When the reaction O-SiPh(OMe)2* + H2O → O-Si(OH)(OMe)2* + C6H6 (co-reactant's ligand exchange; following O-H* + SiPh(OMe)3 → O-SiPh(OMe)2* + MeOH; the grafted Si is bonded to one O of the surface) on α-cristobalite SiO2(101) with 4.9 single silanols per nm² (1.63 nm² cell) is calculated with HSE06-D3(BJ)//r²SCAN+rVV10 (remark: not checked against measurements), the binding energy before reaction (negative if bound) is -0.74 eV, the E_rxn (separated products vs. separated reactants) is -0.72 eV, the reaction energy for the lowest-energy site found, between separated reactants and separated products is -0.95 eV, the reaction energy from separated reactants to adsorbed products, before desorption is -1.12 eV and the energy needed to release the adsorbed product into the gas phase is 0.41 eV.

When bond scission in Mo(OH)Cl4* yielding MoOCl4* + H* on hexagonal MoSi2(10-11) terminated by Si atoms is calculated with r²SCAN+rVV10//rev-vdW-DF2 (remark: this method puts whole depositions too far uphill; the surface itself rearranges), the energy of reaction with all species adsorbed separately is -0.42 eV.

We ran LAK on r²SCAN geometries on a Ga atom (bonded to 4 O at 1.78 to 1.89 Å) in amorphous InGaZnO4 quenched at 270 K/ps (quenched sample no. 7, free of defects) (remark: such values missed their lab check; a learned potential made the glass) and found that its C_Q(⁷¹Ga) is -19.5 MHz.

We ran r²SCAN+rVV10 on a slab model of the monoclinic ZrO2 (100) surface (P21/c, free-standing, 6 cation layers) (double-sided HCl adsorption, 1 per side per 28 Å² cell) (remark: not checked against measurements) and found that its cation-plane spacing d(1–2), numbered from the outermost plane, mean of top and bottom is 2.267 Å, its cation-plane spacing d(2–3), numbered from the outermost plane, mean of top and bottom is 2.806 Å and its cation-plane spacing d(3–4), numbered from the outermost plane, mean of top and bottom is 2.262 Å.

When a native Hf interstitial in AlHf (space group No. 63) is calculated with RPBE (remark: not checked against measurements; its lowest form is Hf on Al's site plus Al interstitial), the effective formation energy at 300 °C and exact stoichiometry is 3.71 eV and the E_bind (energy released on pairing) for Hf on Al's site and Al interstitial is 0.53 eV.

When a regular Si-O bond near the interface of HfO2/SiO2 on Si0.75Ge0.25(001) strained to Si (0.5 Å into the amorphous SiO2 from interface 1, the upper (001) face of Si0.75Ge0.25 against SiO2, total charge 0, reaction: Si-O + NH3 → Si-NH2 + H-O) is calculated with HISS (remark: one path at one site in one model; may include a change elsewhere in the stack; not checked against measurements), the energy of the initial state with respect to the neutral site plus free NH3 is -1.82 eV and the TS energy referenced to the separated reactants, neutral site and gas-phase NH3 is 1.32 eV.

When a C atom (in C4H9S; bonded to 2 H, C and S) of reacted BuSH (split into C4H9S (on W) and H (on W)) on bare W(110) surface (surface coverage 0.88 nm⁻²) is calculated with r²SCAN ΔSCF on r²SCAN+rVV10 geometries (remark: its lab check passed, but had no case like this; other products may be lower), the EB(C 1s) (EF = 0, calibrated to one experimental line) is 284.93 eV.

When a self-supporting film (orientation (100), thickness 2.99 nm) of Al (space group No. 225) (thickness of 15 atomic planes) is calculated with r2SCAN (remark: not checked against measurements), the formation energy per atom relative to the parent bulk crystal at 0 K is 0.071 eV/atom and the surface excess energy based on nominal area at 0 K is 1.07 J m⁻².